With r²SCAN+rVV10, we obtain for BeZnGe₂N₄ [I4̄] a theoretical density of 5.60 g/cm^3, a signed distance to the hull of all other phases (positive above) of 36 meV/atom and an E_coh of 4.67 eV per atom.
Calculations on C₆N₄ [P2₁/c] with r²SCAN+rVV10 yield a theoretical density of 1.43 g/cm^3, a signed distance to the hull of all other phases (positive above) of 670 meV/atom and an E_coh of 5.89 eV per atom.
Calculations on SrSbO2Cl [Cmcm] with r²SCAN+rVV10 yield a theoretical density of 4.99 g/cm^3, a signed distance to the hull of all other phases (positive above) of -63 meV/atom and an E_coh of 4.74 eV per atom.
With DFT (r2SCAN), we obtain for YScO2 [R-3m] a theoretical density of 4.12 g/cm^3, a signed distance to the hull of all other phases (positive above) of 68 meV/atom and an E_coh of 6.62 eV per atom.
When Cu2SiS3 (Cmc21) is measured, the density is 3.81 g/cm³ (high-temperature form). With r²SCAN+rVV10, we obtain for Cu2SiS3 [Cmc21] a theoretical density of 4.03 g/cm^3, a signed distance to the hull of all other phases (positive above) of 6 meV/atom and an E_coh of 4.27 eV per atom.
With DFT (r2SCAN), we obtain for CdK₆Te₄ [P6₃mc] a theoretical density of 3.19 g/cm^3, a signed distance to the hull of all other phases (positive above) of -24 meV/atom and an E_coh of 2.56 eV per atom.
With r²SCAN+rVV10, we obtain for Ni₃Ta₄ [P6/mmm] a theoretical density of 14.80 g/cm^3, a signed distance to the hull of all other phases (positive above) of 60 meV/atom, an E_coh of 7.09 eV per atom and a DOS at E_F of 0.72 per eV per atom.
Calculations on BaRbPO₄ [Pnma] with DFT (r2SCAN) yield a theoretical density of 4.66 g/cm^3, a signed distance to the hull of all other phases (positive above) of -36 meV/atom and an E_coh of 5.39 eV per atom.
With DFT (r2SCAN), we obtain for Pt5InSi [P4/mmm] a theoretical density of 16.69 g/cm^3, a signed distance to the hull of all other phases (positive above) of -5 meV/atom, an E_coh of 5.67 eV per atom and a DOS at E_F of 0.41 per eV per atom.
With r²SCAN+U, we obtain for ScCr8Ti7F48 [P-1] a theoretical density of 3.50 g/cm^3 and a signed distance to the hull of all other phases (positive above) of 2 meV/atom.
Calculations on BaCuSb [P63/mmc] with DFT (r2SCAN) yield a theoretical density of 6.11 g/cm^3, a signed distance to the hull of all other phases (positive above) of -19 meV/atom, an E_coh of 3.67 eV per atom and a DOS at E_F of 0.05 per eV per atom.
With r²SCAN+rVV10, we obtain for Sn₃CrGe₈Te₁₂ [Cm] a theoretical density of 6.17 g/cm^3, a signed distance to the hull of all other phases (positive above) of 81 meV/atom, an E_coh of 3.28 eV per atom and a DOS at E_F of 0.07 per eV per atom.
With DFT-PBEsol, we obtain for Zr₂GeTe [P6₃/mmc] a theoretical density of 7.26 g/cm^3, a signed distance to the hull of all other phases (positive above) of -1 meV/atom and a DOS at E_F of 0.28 per eV per atom.
With DFT (r2SCAN), we obtain for Ni₄Zr₂HfSb₄ [I4̄2m] a theoretical density of 8.17 g/cm^3, a signed distance to the hull of all other phases (positive above) of 1 meV/atom and an E_coh of 4.94 eV per atom.
Calculations on ZrP₂O₆F₂ [P3̄m1] with DFT (r2SCAN) yield a theoretical density of 3.04 g/cm^3, a signed distance to the hull of all other phases (positive above) of -28 meV/atom and an E_coh of 5.78 eV per atom.
With r²SCAN+rVV10, we obtain for HgPb₂O₂I₂ [C2/m] a theoretical density of 8.31 g/cm^3, a signed distance to the hull of all other phases (positive above) of -37 meV/atom and an E_coh of 3.10 eV per atom.